Calculated properties

Within DFT (r2SCAN), Fe8Ir in I4/mmm is found to have a ρ × λ (worst axis) of 11.6 ×10⁻¹⁶ Ω m² and a transport spin polarization of 44 %.